Calculated properties

Formula & Space group & System & Theory & Remark & Result \\
\hline
bixbyite In2O3 & Ia-3 & Zn on In's site next to a vacancy of In, in its lowest form at each charge & DD-r²SCAN & the supercell may bias an open shell's anisotropy; not checked against measurements & lowest principal value of the elastic dipole (positive if it expands the crystal) (charge -1, Fermi level at the valence band top) -8.0 eV; middle principal value of the elastic dipole (positive if it expands the crystal) (charge -1, Fermi level at the valence band top) 0.2 eV; highest principal value of the elastic dipole (positive if it expands the crystal) (charge -1, Fermi level at the valence band top) 2.4 eV \\
rhombohedral LAO & R-3c, No. 167 & F–N defect pair (F_O–N_O), in its lowest form at each charge & HSE06 & rough, as the host's stress is far from linear; not checked against measurements & lowest principal value of the elastic dipole (positive if it expands the crystal) (charge 0) 1.1 eV; middle principal value of the elastic dipole (positive if it expands the crystal) (charge 0) 2.9 eV; highest principal value of the elastic dipole (positive if it expands the crystal) (charge 0) 8.3 eV \\